Calculated properties

amorphous As2Se3, reaction As-Se + HF → As-F + H-Se of one molecule with one As-Se bond, at one 2.41 Å bond picked as typical, with the attacked As bonded to 3 Se, and the leaving Se to 2 As at an angle of 94° to the bond, in the product by r²SCAN+rVV10 (remark: a learned potential made the glass) → internuclear distance r between the attacked arsenic and the leaving selenium 4.35 Å, separation between the As under attack and the incoming molecule's F 1.81 Å, d(F_molecule–H_transferred) 2.23 Å, distance between the leaving Se and the transferred H 1.47 Å